DFT results

An O atom (bonded to 1 In and 2 Ga; 3.19 Å from the defect) at an O vacancy (charge 0; the missing O was bonded to 1 In and 2 Ga; nearest metals Ga at 1.5 Å, In at 1.9 Å, Ga at 2.4 Å, Ga at 3.3 Å and Ga at 3.7 Å) in amorphous In-Ga-Zn oxide (In:Ga:Zn = 2:3:1) was studied in r²SCAN (remark: such values missed their lab check; a learned potential made the glass), where its NQCC C_Q for ¹⁷O equals 4.05 MHz and its electric field gradient asymmetry parameter equals 0.19.
Within LAK on r2SCAN geometries, an O atom (bonded to 3 In and 1 Zn; 3.96 Å from the defect) at interstitial H (charge +1; as a hydroxyl; nearest metals In at 2.6 Å, In at 2.7 Å, In at 2.7 Å, In at 2.8 Å and In at 2.9 Å) in amorphous In-Zn mixed oxide with a molar In-to-Zn ratio of 1:1 (remark: such values missed their lab check; a learned potential made the glass) is found to have a NQCC C_Q for ¹⁷O of -2.35 MHz.
An O atom (bonded to 2 Ga and 1 Zn; 3.57 Å from the defect) at interstitial H (charge -1; as H on metal; nearest metals Zn at 1.6 Å, Ga at 2.9 Å, Zn at 3.0 Å, Zn at 3.2 Å and Ga at 3.4 Å) in amorphous Ga-Zn mixed oxide with a molar Ga-to-Zn ratio of 1:2 was studied in HSE06 on r2SCAN geometries (remark: such values missed their lab check; a learned potential made the glass; usually not the lowest form at this charge), where its NQCC C_Q for ¹⁷O equals 6.09 MHz.
Within HSE06 on r2SCAN geometries, an O atom (bonded to 1 Ga and 2 Zn; 2.34 Å from the defect) at interstitial H (charge -1; as H on metal; nearest metals Zn at 1.6 Å, Ga at 1.9 Å, Ga at 2.7 Å, Zn at 2.7 Å and Zn at 3.6 Å) in amorphous In-Ga-Zn oxide (In:Ga:Zn = 1:3:2) (remark: such values missed their lab check; a learned potential made the glass; usually not the lowest form at this charge) is found to have a NQCC C_Q for ¹⁷O of 5.67 MHz.
An O atom (bonded to 3 In and 1 Zn; 3.31 Å from the defect) at interstitial H (charge -1; as a hydroxyl; nearest metals Zn at 2.4 Å, In at 2.6 Å, In at 2.6 Å, In at 2.7 Å and In at 2.9 Å) in amorphous In-Zn mixed oxide with a molar In-to-Zn ratio of 5:1 was studied in LAK on r2SCAN geometries (remark: such values missed their lab check; a learned potential made the glass; metals trap two of the electrons, and in HSE06 such forms are almost never as stable as charge +1; includes a lasting rearrangement of the glass), where its NQCC C_Q for ¹⁷O equals 3.08 MHz.
An O atom (bonded to 1 In, 1 Ga and 2 Zn at 1.85 to 2.17 Å) in amorphous InGaZnO4 generated with a cooling rate of 3 K/ps (quenched sample no. 6, free of defects) was studied in r²SCAN (remark: such values missed their lab check; a learned potential made the glass), where its NQCC C_Q for ¹⁷O equals 4.47 MHz and its electric field gradient asymmetry parameter equals 0.38.
An O atom (bonded to 2 In and 2 Zn; 3.76 Å from the defect) at interstitial H (charge -1; as a hydroxyl; nearest metals Zn at 2.3 Å, Zn at 2.3 Å, Zn at 2.6 Å, In at 2.6 Å and In at 2.6 Å) in amorphous In-Zn mixed oxide with a molar In-to-Zn ratio of 1:5 was studied in HSE06 on r2SCAN geometries (remark: such values missed their lab check; a learned potential made the glass; metals trap two of the electrons, and in HSE06 such forms are almost never as stable as charge +1), where its NQCC C_Q for ¹⁷O equals 1.51 MHz.
Within LAK on r2SCAN geometries, an O atom (bonded to 3 In and 1 Ga; 3.18 Å from the defect) at an O vacancy holding two H (charge +2; as one H on metal and a hydroxyl; the missing O was bonded to 3 Ga; nearest metals Ga at 1.9 Å, Ga at 2.2 Å, Ga at 2.3 Å, In at 3.5 Å and Ga at 3.7 Å) in amorphous In-Ga mixed oxide with a molar In-to-Ga ratio of 1:5 (remark: such values missed their lab check; a learned potential made the glass) is found to have a NQCC C_Q for ¹⁷O of -2.24 MHz.
Within r²SCAN, an O atom (bonded to 3 In and 1 Zn at 2.13 to 2.28 Å) in amorphous In-Zn mixed oxide with a molar In-to-Zn ratio of 1:3 (quenched sample no. 5, free of defects) (remark: such values missed their lab check; a learned potential made the glass) is found to have a NQCC C_Q for ¹⁷O of -2.81 MHz and an electric field gradient asymmetry parameter of 0.09.
An O atom (bonded to 3 Ga; 2.89 Å from the defect) at interstitial H (charge -1; as H on metal; nearest metals Ga at 1.5 Å, Ga at 2.6 Å, Ga at 2.6 Å, Ga at 2.7 Å and Ga at 3.4 Å) in amorphous Ga2O3 was studied in r²SCAN (remark: such values missed their lab check; a learned potential made the glass; usually not the lowest form at this charge), where its NQCC C_Q for ¹⁷O equals 5.76 MHz and its electric field gradient asymmetry parameter equals 0.44.
An O atom (bonded to 4 Zn; 3.44 Å from the defect) at interstitial H (charge -1; as H on metal; nearest metals Zn at 1.6 Å, Zn at 1.7 Å, Ga at 3.3 Å, Zn at 3.4 Å and Zn at 3.5 Å) in amorphous Ga-Zn oxide (Ga:Zn = 1:5) was studied in r²SCAN (remark: such values missed their lab check; a learned potential made the glass; usually not the lowest form at this charge; includes a lasting rearrangement of the glass), where its NQCC C_Q for ¹⁷O equals 1.33 MHz and its electric field gradient asymmetry parameter equals 0.66.
An O atom (bonded to 2 In, 1 Ga and 1 Zn; 3.77 Å from the defect) at an O vacancy with one H 2.9 Å away (charge -1; as H on metal; the missing O was bonded to 1 In, 1 Ga and 2 Zn; the metals nearest to the vacant site are Ga at 1.7 Å, In at 1.9 Å, Zn at 2.2 Å, Zn at 2.3 Å and In at 3.6 Å) in non-crystalline In–Ga–Zn oxide with [In]:[Ga]:[Zn] = 3:2:1 was studied in r²SCAN (remark: such values missed their lab check; a learned potential made the glass; it may ionize in a larger cell; metals trap two of the electrons, and in HSE06 such forms are almost never as stable as charge +1), where its NQCC C_Q for ¹⁷O equals -2.90 MHz and its electric field gradient asymmetry parameter equals 0.53.
Within HSE06 on r2SCAN geometries, an O atom (bonded to 2 In and 2 Zn; 3.08 Å from the defect) at an O vacancy holding one H (charge +1; as H on metal; the missing O was bonded to 1 Ga and 2 Zn; nearest metals Ga at 1.8 Å, Zn at 2.1 Å, Zn at 2.8 Å, Zn at 3.2 Å and Zn at 3.3 Å) in non-crystalline In–Ga–Zn oxide with [In]:[Ga]:[Zn] = 1:1:4 (remark: such values missed their lab check; a learned potential made the glass; the sign means little, as η is near 1) is found to have a NQCC C_Q for ¹⁷O of 2.57 MHz.
An O atom (bonded to 2 In, 1 Ga and 1 Zn; 3.78 Å from the defect) at interstitial H (charge -1; as H on metal; nearest metals Zn at 1.7 Å, In at 1.9 Å, In at 2.2 Å, In at 2.8 Å and In at 3.2 Å) in non-crystalline In–Ga–Zn oxide with [In]:[Ga]:[Zn] = 3:1:2 was studied in HSE06 on r2SCAN geometries (remark: such values missed their lab check; a learned potential made the glass; usually not the lowest form at this charge), where its NQCC C_Q for ¹⁷O equals 1.51 MHz.
Within HSE06 on r2SCAN geometries, an O atom (bonded to 3 In and 1 Zn; 2.81 Å from the defect) at an O vacancy (charge +2; the missing O was bonded to 2 In and 2 Zn; nearest metals Zn at 2.0 Å, In at 2.2 Å, Zn at 2.3 Å, In at 2.4 Å and In at 3.6 Å) in amorphous In-Zn mixed oxide with a molar In-to-Zn ratio of 2:1 (remark: such values missed their lab check; a learned potential made the glass; includes a lasting rearrangement of the glass) is found to have a NQCC C_Q for ¹⁷O of 3.46 MHz.
An O atom (bonded to 4 In; to 3 In without the defect; 2.50 Å from the defect) at an O vacancy holding one H (charge -1; as H on metal; the missing O was bonded to 4 In; nearest metals In at 2.0 Å, In at 2.3 Å, In at 2.3 Å, In at 2.3 Å and In at 3.6 Å) in amorphous In-Ga mixed oxide with a molar In-to-Ga ratio of 3:1 was studied in r²SCAN (remark: such values missed their lab check; a learned potential made the glass; it may ionize in a larger cell; metals trap two of the electrons, and in HSE06 such forms are almost never as stable as charge +1), where its NQCC C_Q for ¹⁷O equals -1.94 MHz and its electric field gradient asymmetry parameter equals 0.76.
Within HSE06 on r2SCAN geometries, an O atom (bonded to 1 In, 1 Ga and 1 Zn at 1.85 to 2.04 Å) in non-crystalline In–Ga–Zn oxide with [In]:[Ga]:[Zn] = 1:4:1 (quenched sample no. 6, free of defects) (remark: such values missed their lab check; a learned potential made the glass) is found to have a NQCC C_Q for ¹⁷O of 4.82 MHz.
Within HSE06 on r2SCAN geometries, an O atom (bonded to 2 In and 1 Ga at 1.83 to 2.15 Å) in amorphous In-Ga oxide (In:Ga = 1:2) (defect-free, quenched sample 5) (remark: such values missed their lab check; a learned potential made the glass) is found to have a NQCC C_Q for ¹⁷O of 4.87 MHz.
Within HSE06 on r2SCAN geometries, an O atom (bonded to 3 In and 1 Ga at 1.94 to 2.38 Å) in amorphous In-Ga oxide (In:Ga = 1:1) (defect-free, quenched sample 6) (remark: such values missed their lab check; a learned potential made the glass) is found to have a NQCC C_Q for ¹⁷O of -2.14 MHz.
Within r²SCAN, an O atom (bonded to 3 Ga at 1.85 to 2.08 Å) in amorphous Ga-Zn oxide (Ga:Zn = 5:1) (defect-free, quenched sample 4) (remark: such values missed their lab check; a learned potential made the glass; the sign means little, as η is near 1) is found to have a NQCC C_Q for ¹⁷O of 4.43 MHz and an electric field gradient asymmetry parameter of 0.91.
Within LAK on r2SCAN geometries, an O atom (bonded to 1 Ga and 2 Zn; 1.96 Å from the defect) at an O vacancy (charge +2; the missing O was bonded to 2 Ga and 1 Zn; nearest metals Ga at 1.9 Å, Ga at 2.0 Å, Zn at 2.0 Å, Zn at 3.2 Å and Ga at 3.3 Å) in amorphous Ga-Zn mixed oxide with a molar Ga-to-Zn ratio of 2:1 (remark: such values missed their lab check; a learned potential made the glass; includes a lasting rearrangement of the glass) is found to have a NQCC C_Q for ¹⁷O of 5.05 MHz.
Within r²SCAN, an O atom (bonded to 2 Ga and 1 Zn; 3.17 Å from the defect) (the lower in coupling of 2 such) at an O vacancy (charge +2; the missing O was bonded to 2 Ga and 1 Zn; nearest metals Ga at 1.9 Å, Zn at 2.0 Å, Ga at 2.7 Å, Ga at 3.3 Å and Zn at 3.4 Å) in amorphous Ga-Zn mixed oxide with a molar Ga-to-Zn ratio of 1:1 (remark: such values missed their lab check; a learned potential made the glass) is found to have a NQCC C_Q for ¹⁷O of 5.27 MHz and an electric field gradient asymmetry parameter of 0.13.
An O atom (bonded to 2 In and 1 Zn; to 3 In and 1 Zn without the defect; 3.31 Å from the defect) at an O vacancy holding one H (charge -1; as H on metal; the missing O was bonded to 2 In and 2 Zn; nearest metals Zn at 1.7 Å, In at 1.8 Å, Zn at 2.0 Å, In at 2.4 Å and In at 3.5 Å) in non-crystalline In–Ga–Zn oxide with [In]:[Ga]:[Zn] = 2:1:3 was studied in r²SCAN (remark: such values missed their lab check; a learned potential made the glass; it may ionize in a larger cell; metals trap two of the electrons, and in HSE06 such forms are almost never as stable as charge +1), where its NQCC C_Q for ¹⁷O equals 5.53 MHz and its electric field gradient asymmetry parameter equals 0.80.
Within r²SCAN, an O atom (bonded to 3 In and 1 Ga; 3.02 Å from the defect) at an O vacancy with one H 2.3 Å away (charge -1; as H on metal; the missing O was bonded to 1 In, 1 Ga and 1 Zn; the metals nearest to the vacant site are Ga at 1.6 Å, In at 1.8 Å, Zn at 2.6 Å, Zn at 2.9 Å and Ga at 3.4 Å) in non-crystalline In–Ga–Zn oxide with [In]:[Ga]:[Zn] = 2:1:1 (remark: such values missed their lab check; a learned potential made the glass; metals trap two of the electrons, and in HSE06 such forms are almost never as stable as charge +1) is found to have a NQCC C_Q for ¹⁷O of 1.76 MHz and an electric field gradient asymmetry parameter of 0.55.
Within HSE06 on r2SCAN geometries, an O atom (bonded to 2 In and 1 Zn at 2.06 to 2.20 Å) in amorphous In-Ga-Zn oxide (In:Ga:Zn = 4:1:1) (defect-free, quenched sample 7) (remark: such values missed their lab check; a learned potential made the glass) is found to have a NQCC C_Q for ¹⁷O of -3.35 MHz.
Within r²SCAN, an O atom (bonded to 4 In; 3.00 Å from the defect) at interstitial H (charge -1; as a hydroxyl; nearest metals In at 2.7 Å, In at 2.8 Å, Zn at 2.9 Å, In at 3.2 Å and In at 3.3 Å) in amorphous In-Ga-Zn oxide (In:Ga:Zn = 10:1:1) (remark: such values missed their lab check; a learned potential made the glass; it may ionize in a larger cell; metals trap two of the electrons, and in HSE06 such forms are almost never as stable as charge +1) is found to have a NQCC C_Q for ¹⁷O of 2.68 MHz and an electric field gradient asymmetry parameter of 0.60.
An O atom (bonded to 1 Ga and 3 Zn; 3.22 Å from the defect) at an O vacancy (charge +2; the missing O was bonded to 1 Ga and 3 Zn; nearest metals Zn at 1.7 Å, Ga at 2.3 Å, Ga at 2.6 Å, Zn at 2.8 Å and Zn at 2.8 Å) in non-crystalline In–Ga–Zn oxide with [In]:[Ga]:[Zn] = 1:3:6 was studied in r²SCAN (remark: such values missed their lab check; a learned potential made the glass; includes a lasting rearrangement of the glass; the sign means little, as η is near 1), where its NQCC C_Q for ¹⁷O equals 3.81 MHz and its electric field gradient asymmetry parameter equals 0.92.
Within HSE06 on r2SCAN geometries, an O atom (bonded to 2 In and 2 Zn; 2.97 Å from the defect) at interstitial H (charge +1; as a hydroxyl; nearest metals Zn at 2.4 Å, Zn at 2.5 Å, Zn at 2.5 Å, In at 2.6 Å and Zn at 2.6 Å) in amorphous In-Zn mixed oxide with a molar In-to-Zn ratio of 1:2 (remark: such values missed their lab check; a learned potential made the glass) is found to have a NQCC C_Q for ¹⁷O of 2.46 MHz.
An O atom (bonded to 4 In at 2.08 to 2.32 Å) in amorphous In-Ga mixed oxide with a molar In-to-Ga ratio of 2:1 (quenched sample no. 3, free of defects) was studied in r²SCAN (remark: such values missed their lab check; a learned potential made the glass), where its NQCC C_Q for ¹⁷O equals -0.65 MHz and its electric field gradient asymmetry parameter equals 0.72.